| Formula | System | Functional | Remark | Dissociation energy at 0 K [eV] |
|---|---|---|---|---|
| unimolecular decomposition TiI3⁻ → I⁻ + TiI2 in vacuum | - | ωB97M-V//ωB97X-D3(BJ) | not checked against measurements; unsure, as CCSD(T) disagrees | 2.52 |
| the gas-phase dissociation TaCl2I⁺ → TaCl2⁺ + I | - | ωB97M-V//ωB97X-D3(BJ) | not checked against measurements; includes a large, rough spin-orbit shift | 3.57 |
| gas-phase dissociation ZrEtCl⁻ → ZrCl + C2H5⁻ | - | ωB97M-V//ωB97X-D3(BJ) | not checked against measurements; a ground state's spin is unsure | 4.09 |
| InBr⁻ + H dissociation channel of isolated InHBr⁻ | - | ωB97M-V//ωB97X-D3(BJ) | not checked against measurements | 2.55 |
| gas-phase dissociation MoO2EtCl⁻ → Mo(O)EtCl⁻ (rearranged) + O | - | ωB97M-V//ωB97X-D3(BJ) | not checked against measurements; unsure, as CCSD(T) disagrees | 6.00 |
| the gas-phase dissociation Fe(C2Me2)(CO)3⁺ → Fe(CO)3⁺ + MeC≡CMe | C2Me2: 2-butyne | ωB97M-V//ωB97X-D3(BJ) | not checked against measurements; far from the other functionals; a ground state's spin is unsure | 1.61 |
| cleavage of free Co(CO)(NO)(PH3)⁺ into Co(NO)(PH3) and CO with the charge remaining on Co(NO)(PH3) | - | ωB97M-V//ωB97X-D3(BJ) | not checked against measurements; unsure, as CCSD(T) disagrees; spin-contaminated; a ground state's spin is unsure | 0.98 |
| cleavage of free Zn(NH2)2⁺ into Zn(NH2) and NH2 with the charge remaining on Zn(NH2) | - | ωB97M-V//ωB97X-D3(BJ) | not checked against measurements | 2.81 |
| WO2Br⁻ + Br dissociation channel of isolated WO2Br2⁻ | - | ωB97M-V//ωB97X-D3(BJ) | not checked against measurements | 3.63 |
| formation of the O⁺ fragment ion from gaseous MoOFCl⁺ by neutral loss of MoFCl | - | ωB97M-V//ωB97X-D3(BJ) | not checked against measurements | 10.90 |
| gas-phase dissociation Cu(O2CH)⁺ → Cu + O2CH⁺ (rearranged) | - | ωB97M-V//ωB97X-D3(BJ) | not checked against measurements; the double hybrid and the other functionals disagree | 2.14 |
| formation of the O⁺ fragment ion from gaseous SO2Cl⁺ by neutral loss of SOCl | - | ωB97M-V//ωB97X-D3(BJ) | not checked against measurements | 7.45 |
| the gas-phase dissociation WCl2⁺ → WCl + Cl⁺ | - | ωB97M-V//ωB97X-D3(BJ) | not checked against measurements | 9.50 |
| gas-phase dissociation AlCl2(NEtMe)⁻ → AlCl(NEtMe) + Cl⁻ | - | ωB97M-V//ωB97X-D3(BJ) | not checked against measurements | 2.21 |
| the gas-phase dissociation GaF3(PMe3)⁺ (in loosely held pieces) → GaF3 + PMe3⁺ | - | ωB97M-V//ωB97X-D3(BJ) | not checked against measurements | 0.27 |
| the gas-phase dissociation MnO2Cl⁻ → MnOCl + O⁻ | - | ωB97M-V//ωB97X-D3(BJ) | not checked against measurements; unsure, as CCSD(T) disagrees; the double hybrid and the other functionals disagree; a ground state's spin is unsure; spin-contaminated | 5.26 |